Computed values

Task: estimate the r2SCAN+SOC result for ZnHgTe2 [R3m] (biaxial ε_∥ = -2%, (0001) plane).
Answer: average volume per atom 31 Å^3/atom

Q: What does PBE+D3(BJ) give for Ag2ZnSiH8 [P3m1]?
A: The average volume per atom is 13 Å^3/atom.